{"compound": "KSi2O4(OH)", "space_group": "P212121", "method": "r2SCAN+rVV10", "ΔHf [eV atom⁻¹]": -2.61}
{"compound": "Na3Fe4O8", "space_group": "C2/m", "method": "r2SCAN+U", "ΔHf [eV atom⁻¹]": -1.69}
{"compound": "NaY5S8", "space_group": "I-4", "method": "r2SCAN", "ΔHf [eV atom⁻¹]": -2.29}
{"compound": "Rb3LuF6", "space_group": "Fm-3m", "method": "r2SCAN", "ΔHf [eV atom⁻¹]": -3.50}